Calculated properties

ZnUO4 [R-3m] was studied in r2SCAN+D4, where its average volume per atom equals 11.6 Å³/atom.
Within linear response in PBEsol, orthorhombic Pd₂HgPb₂Bi [Fmm2] is found to have a total EPC strength of 0.49.
orthorhombic InPoBr [Pmmn] was studied in r²SCAN, where its E_f equals -0.51 eV per atom.
Within r2SCAN+D4, monoclinic NbS₂Cl₂ [C2/m] is found to have an electron DOS mass of 2.44 m_e, a smallest splitting between the lowest and next conduction bands near the conduction band minimum of 0.43 eV, an electron effective mass in the lightest direction of 1.25 m_e, an electron effective mass in the heaviest direction of 3.98 m_e, an energy separation to the next conduction band at the CBM of 0.63 eV and a hole density-of-states effective mass of 4.22 m_e.